DFT results

compound; case; theory; remark; EB(O 1s) − ⟨EB(O 1s, defect-free film)⟩ [eV]
a-GaZnO (Ga:Zn = 1:5); O atom (neighbours Zn at 1.94 Å (which has 4 O), Zn at 1.97 Å (5 O), Zn at 1.99 Å (4 O), Zn at 2.06 Å (4 O)), defect-free, quenched sample 6; r²SCAN ΔSCF; "not checked against measurements; a learned potential made the glass"; 0.05
amorphous In-Ga-Zn oxide (In:Ga:Zn = 3:2:1); "O atom (of a hydroxyl; neighbours In at 2.14 Å (which has 5 O), In at 2.20 Å (6 O); H at 1.001 Å; 1.0 Å from the defect) at interstitial H (charge -1; as a hydroxyl; nearest metals Ga at 2.3 Å, In at 2.3 Å, In at 2.6 Å, In at 2.9 Å and Ga at 2.9 Å)"; HSE06 ΔSCF on r²SCAN geometries; "a learned potential made the glass; it may ionize in a larger cell; metals trap two of the electrons, and in HSE06 such forms are almost never as stable as charge +1; without the cell's charged background, about 0.2 eV higher per unit of positive charge"; 0.37